At the rVV10 level, Mo_Sn in 4H-tin(IV) sulfide (1-in-8 replacement) (remark: doubtful: the moment doesn't fit the electron count, so bands are partly filled on this k-mesh) shows a net spin moment of the cell of 0.624 μB and a largest spin moment on one atom of 0.330 μB.